Computed values

crystal	system	functional	remark	result
amorphous In-Zn oxide (In:Zn = 1:2)	O atom (bonded to 2 In and 2 Zn at 1.96 to 2.46 Å), defect-free, quenched sample 2	HSE06 on r²SCAN geometries	such values missed their lab check; a learned potential made the glass	quadrupole coupling C_Q of ¹⁷O 3.58 MHz
low-density amorphous InGaZnO4 (4.75 g/cm³)	O atom (neighbours Ga at 1.92 Å (which has 4 O), In at 2.19 Å (5 O), In at 2.23 Å (5 O), Zn at 2.23 Å (4 O); 3.85 Å from the defect) at an O vacancy (charge 0; the missing O was bonded to 2 Ga and 1 Zn; nearest metals Ga at 2.1 Å, Ga at 2.4 Å, Zn at 2.6 Å, In at 3.6 Å and In at 3.6 Å)	LAK on r²SCAN geometries	such values missed their lab check; a learned potential made the glass	quadrupole coupling C_Q of ¹⁷O 3.52 MHz; field-gradient asymmetry η 0.55
amorphous In-Ga-Zn oxide (In:Ga:Zn = 2:1:3)	O atom (bonded to 1 In, 1 Ga and 2 Zn; 3.54 Å from the defect) at interstitial H (charge +1; as a hydroxyl; nearest metals Zn at 2.4 Å, Zn at 2.4 Å, In at 2.7 Å, In at 2.8 Å and In at 2.8 Å)	LAK on r²SCAN geometries	such values missed their lab check; a learned potential made the glass	quadrupole coupling C_Q of ¹⁷O -2.67 MHz
amorphous In-Ga-Zn oxide (In:Ga:Zn = 2:1:1)	O atom (bonded to 3 In at 2.02 to 2.16 Å), defect-free, quenched sample 7	LAK on r²SCAN geometries	such values missed their lab check; a learned potential made the glass; the sign means little, as η is near 1	quadrupole coupling C_Q of ¹⁷O -4.02 MHz
amorphous In-Ga-Zn oxide (In:Ga:Zn = 1:2:1)	O atom (bonded to 2 Ga and 1 Zn at 1.82 to 1.99 Å), defect-free, quenched sample 2	HSE06 on r²SCAN geometries	such values missed their lab check; a learned potential made the glass	quadrupole coupling C_Q of ¹⁷O 5.58 MHz
amorphous phase of In-Ga-Zn-O with 1:3:2 cation stoichiometry	O atom (bonded to 2 In, 1 Ga and 1 Zn; 3.69 Å from the defect) at interstitial H (charge -1; as a hydroxyl; nearest metals Zn at 2.6 Å, Ga at 2.6 Å, Ga at 2.7 Å, In at 3.3 Å and In at 3.3 Å)	HSE06 on r²SCAN geometries	such values missed their lab check; a learned potential made the glass; metals trap two of the electrons, and in HSE06 such forms are almost never as stable as charge +1	quadrupole coupling C_Q of ¹⁷O 3.46 MHz
amorphous In-Ga oxide (In:Ga = 3:1)	O atom (bonded to 3 In and 1 Ga; 3.02 Å from the defect) at an O vacancy (charge 0; the missing O was bonded to 3 In and 1 Ga; nearest metals In at 1.9 Å, In at 2.2 Å, In at 2.5 Å, Ga at 3.1 Å and Ga at 3.5 Å)	HSE06 on r²SCAN geometries	such values missed their lab check; a learned potential made the glass; it may ionize in a larger cell; includes a lasting rearrangement of the glass	quadrupole coupling C_Q of ¹⁷O -2.92 MHz
amorphous Ga2O3	O atom (bonded to 3 Ga; 3.61 Å from the defect) at interstitial H (charge -1; as a hydroxyl; nearest metals Ga at 2.4 Å, Ga at 2.5 Å, Ga at 2.5 Å, Ga at 2.6 Å and Ga at 2.9 Å)	HSE06 on r²SCAN geometries	such values missed their lab check; a learned potential made the glass; metals trap two of the electrons, and in HSE06 such forms are almost never as stable as charge +1	quadrupole coupling C_Q of ¹⁷O 5.38 MHz
amorphous In-Ga-Zn oxide (In:Ga:Zn = 1:1:2)	O atom (bonded to 2 Ga and 1 Zn at 1.84 to 2.01 Å), defect-free, quenched sample 4	DFT-r2SCAN	such values missed their lab check; a learned potential made the glass	quadrupole coupling C_Q of ¹⁷O 3.84 MHz; field-gradient asymmetry η 0.28
amorphous phase of In-Ga-Zn-O with 5:1:3 cation stoichiometry	O atom (bonded to 2 In and 2 Zn; 3.82 Å from the defect) at an O vacancy (charge +2; the missing O was bonded to 1 Ga and 2 Zn; nearest metals Zn at 2.4 Å, Zn at 2.5 Å, Ga at 2.7 Å, In at 2.9 Å and Ga at 3.4 Å)	LAK on r²SCAN geometries	such values missed their lab check; a learned potential made the glass; the sign means little, as η is near 1	quadrupole coupling C_Q of ¹⁷O -3.15 MHz
amorphous gallium-zinc oxide (5:1 Ga:Zn)	O atom (bonded to 2 Ga and 1 Zn at 1.84 to 2.03 Å) (the higher in coupling of 2 such), quenched sample no. 2, free of defects	LAK on r²SCAN geometries	such values missed their lab check; a learned potential made the glass; the sign means little, as η is near 1	quadrupole coupling C_Q of ¹⁷O 2.35 MHz
amorphous In-Ga oxide (In:Ga = 1:1)	O atom (bonded to 3 In and 1 Ga; 3.19 Å from the defect) at an O vacancy (charge 0; the missing O was bonded to 4 In; nearest metals In at 1.7 Å, In at 2.1 Å, In at 2.5 Å, In at 2.6 Å and Ga at 3.8 Å)	LAK on r²SCAN geometries	such values missed their lab check; a learned potential made the glass; includes a lasting rearrangement of the glass	quadrupole coupling C_Q of ¹⁷O 2.61 MHz
amorphous In2O3	O atom (bonded to 5 In; 2.94 Å from the defect) at an O vacancy holding one H (charge +1; as H on metal; the missing O was bonded to 3 In; nearest metals In at 1.9 Å, In at 2.0 Å, In at 2.9 Å, In at 3.6 Å and In at 3.7 Å)	LAK on r²SCAN geometries	such values missed their lab check; a learned potential made the glass	quadrupole coupling C_Q of ¹⁷O -1.49 MHz
amorphous In-Ga-Zn oxide (In:Ga:Zn = 4:2:3)	O atom (bonded to 1 Ga and 2 Zn; 2.79 Å from the defect) at interstitial H (charge +1; as a hydroxyl; nearest metals Zn at 2.4 Å, In at 2.5 Å, Zn at 2.6 Å, In at 2.7 Å and Ga at 3.0 Å)	LAK on r²SCAN geometries	such values missed their lab check; a learned potential made the glass	quadrupole coupling C_Q of ¹⁷O 4.42 MHz
amorphous phase of In-Ga-Zn-O with 2:1:2 cation stoichiometry	O atom (neighbours Zn at 1.92 Å (which has 4 O), Zn at 1.94 Å (4 O), In at 2.01 Å (4 O); 3.12 Å from the defect) at an O vacancy (charge +2; the missing O was bonded to 3 In; nearest metals In at 2.5 Å, In at 2.5 Å, In at 2.5 Å, In at 3.3 Å and Zn at 3.4 Å)	HSE06 on r²SCAN geometries	such values missed their lab check; a learned potential made the glass; includes a lasting rearrangement of the glass	quadrupole coupling C_Q of ¹⁷O 6.35 MHz; field-gradient asymmetry η 0.62
amorphous phase of In-Ga-Zn-O with 3:1:2 cation stoichiometry	O atom (bonded to 2 In and 2 Zn; 3.56 Å from the defect) at an O vacancy holding two H (charge +2; as one H on metal and a hydroxyl; the missing O was bonded to 4 In; nearest metals In at 2.0 Å, In at 2.2 Å, In at 2.3 Å, In at 2.5 Å and Ga at 3.5 Å)	DFT-r2SCAN	such values missed their lab check; a learned potential made the glass; includes a lasting rearrangement of the glass	quadrupole coupling C_Q of ¹⁷O 2.05 MHz; field-gradient asymmetry η 0.30
amorphous phase of In-Ga-Zn-O with 4:1:1 cation stoichiometry	O atom (bonded to 4 In; 2.86 Å from the defect) at an O vacancy (charge +2; the missing O was bonded to 3 In and 1 Zn; nearest metals Zn at 2.1 Å, In at 2.4 Å, In at 2.7 Å, In at 2.8 Å and Ga at 3.2 Å)	LAK on r²SCAN geometries	such values missed their lab check; a learned potential made the glass; includes a lasting rearrangement of the glass	quadrupole coupling C_Q of ¹⁷O -1.04 MHz
amorphous phase of In-Ga-Zn-O with 1:3:6 cation stoichiometry	O atom (bonded to 2 In and 1 Ga; 3.61 Å from the defect) at interstitial H (charge -1; as a hydroxyl; nearest metals Zn at 2.5 Å, Zn at 2.6 Å, In at 2.7 Å, Ga at 3.0 Å and Zn at 3.0 Å)	DFT-r2SCAN	such values missed their lab check; a learned potential made the glass; it may ionize in a larger cell; metals trap two of the electrons, and in HSE06 such forms are almost never as stable as charge +1; includes a lasting rearrangement of the glass	quadrupole coupling C_Q of ¹⁷O 5.55 MHz; field-gradient asymmetry η 0.48
amorphous In-Ga-Zn oxide (In:Ga:Zn = 3:2:1)	O atom (bonded to 2 In and 1 Ga at 1.86 to 2.11 Å) (the lower in coupling of 2 such), defect-free, quenched sample 2	r²SCAN with semicore states	such values missed their lab check; a learned potential made the glass	quadrupole coupling C_Q of ¹⁷O 5.24 MHz
amorphous In-Ga-Zn oxide (In:Ga:Zn = 5:1:6)	O atom (bonded to 2 In and 2 Zn at 1.93 to 2.32 Å), defect-free, quenched sample 4	DFT-r2SCAN	such values missed their lab check; a learned potential made the glass	quadrupole coupling C_Q of ¹⁷O 2.80 MHz; field-gradient asymmetry η 0.79
amorphous gallium-zinc oxide (1:5 Ga:Zn)	O atom (bonded to 4 Zn; 3.26 Å from the defect) at an O vacancy holding one H (charge +1; as H on metal; the missing O was bonded to 4 Zn; nearest metals Zn at 1.8 Å, Zn at 1.9 Å, Zn at 1.9 Å, Zn at 2.7 Å and Ga at 3.8 Å)	LAK on r²SCAN geometries	such values missed their lab check; a learned potential made the glass	quadrupole coupling C_Q of ¹⁷O 4.78 MHz
amorphous indium-zinc oxide (1:3 In:Zn)	O atom (bonded to 1 In and 3 Zn; 3.94 Å from the defect) at interstitial H (charge +1; as a hydroxyl; nearest metals Zn at 2.3 Å, Zn at 2.4 Å, Zn at 2.4 Å, Zn at 2.6 Å and Zn at 2.6 Å)	LAK on r²SCAN geometries	such values missed their lab check; a learned potential made the glass	quadrupole coupling C_Q of ¹⁷O -2.80 MHz
amorphous In-Ga-Zn oxide (In:Ga:Zn = 1:1:4)	O atom (bonded to 1 In, 1 Ga and 2 Zn; 2.87 Å from the defect) at interstitial H (charge -1; as H on metal; nearest metals Ga at 1.5 Å, Ga at 2.3 Å, Zn at 2.5 Å, Zn at 3.0 Å and Ga at 3.1 Å)	LAK on r²SCAN geometries	such values missed their lab check; a learned potential made the glass; usually not the lowest form at this charge; the sign means little, as η is near 1	quadrupole coupling C_Q of ¹⁷O -1.91 MHz
amorphous In-Zn oxide (In:Zn = 1:1)	O atom (bonded to 2 In and 2 Zn at 1.93 to 2.37 Å), defect-free, quenched sample 3	HSE06 on r²SCAN geometries	such values missed their lab check; a learned potential made the glass	quadrupole coupling C_Q of ¹⁷O -1.77 MHz
amorphous In-Zn oxide (In:Zn = 5:1)	O atom (bonded to 4 In; 3.81 Å from the defect) at interstitial H (charge -1; as a hydroxyl; nearest metals In at 2.7 Å, In at 2.8 Å, In at 2.8 Å, In at 2.8 Å and In at 2.9 Å)	DFT-r2SCAN	such values missed their lab check; a learned potential made the glass; metals trap two of the electrons, and in HSE06 such forms are almost never as stable as charge +1; includes a lasting rearrangement of the glass	quadrupole coupling C_Q of ¹⁷O -1.98 MHz; field-gradient asymmetry η 0.78
amorphous In-Ga-Zn oxide (In:Ga:Zn = 2:2:1)	O atom (bonded to 1 In, 1 Ga and 2 Zn; 3.76 Å from the defect) at interstitial H (charge +1; as a hydroxyl; nearest metals In at 2.6 Å, In at 2.8 Å, In at 2.9 Å, In at 3.0 Å and Ga at 3.1 Å)	LAK on r²SCAN geometries	such values missed their lab check; a learned potential made the glass	quadrupole coupling C_Q of ¹⁷O 2.16 MHz
amorphous In-Ga-Zn oxide (In:Ga:Zn = 3:1:1)	O atom (bonded to 3 In and 1 Ga at 1.93 to 2.35 Å) (the lower in coupling of 2 such), defect-free, quenched sample 2	DFT-r2SCAN	such values missed their lab check; a learned potential made the glass	quadrupole coupling C_Q of ¹⁷O -3.20 MHz; field-gradient asymmetry η 0.41
amorphous phase of In-Ga-Zn-O with 10:1:1 cation stoichiometry	O atom (bonded to 4 In at 2.15 to 2.23 Å), quenched sample no. 1, free of defects	DFT-r2SCAN	such values missed their lab check; a learned potential made the glass; the sign means little, as η is near 1	quadrupole coupling C_Q of ¹⁷O -1.80 MHz; field-gradient asymmetry η 0.93